DFT results

- KNaLiCu3P2 [R3m]: MS2 harmonic mean of the directional hole effective masses 0.231 m_e
- ordered AlP₀.₂Sb₀.₈ [I4̄]: r2SCAN harmonic mean of the directional hole effective masses 0.262 m_e
- W₃S₂Se₂Te₂ [P3m1], at 1.5 GPa: rev-vdW-DF2 harmonic mean of the directional hole effective masses 0.965 m_e
- cinnabar-type HgO, +2% uniaxial strain along [11-20]: LDA (remark: doubtful) harmonic mean of the directional hole effective masses 1.859 m_e
- Nb₂CaO₆ [C2/m]: r2SCAN (remark: doubtful) harmonic mean of the directional hole effective masses 1.497 m_e
- ordered Ba₀.₅Sr₀.₅S₀.₅Te₀.₅ [R3m]: r2SCAN harmonic mean of the directional hole effective masses 0.516 m_e, Hill shear modulus 23.61 GPa, VRH Young's modulus 58.94 GPa, C11 67.08 GPa, C12 22.00 GPa
- MgSnPb₃Te₅ [R3m], -2% uniaxial strain along [11-20]: vdW-DF2 harmonic mean of the directional hole effective masses 0.146 m_e
- C₆H₁₀INO₂ [P1̄], at 8 GPa: r2SCAN+rVV10 harmonic mean of the directional hole effective masses 1.924 m_e